- the aqueous cleavage of the Ge-Si bond of Ge(OH)3-SiH3 (a cluster model of SiGe) by acid hydrolysis with H3O⁺, 3 further explicit waters, etchant at 1 mol/L, dissociative path: ωB97M-V/C-PCM//B3LYP-D4 (remark: this method missed its lab check; probably too high, as the hydronium must stay beside the bond; ωB97M-V's barriers for Ge and SiGe are far above those from measured etch rates) effective activation Gibbs energy at 25 °C (maximum rise above the lowest preceding minimum, reactants included) 229.7 kJ/mol, log₁₀(k_TST/s⁻¹) per bond (25 °C, [etchant] = 1 M) -27.4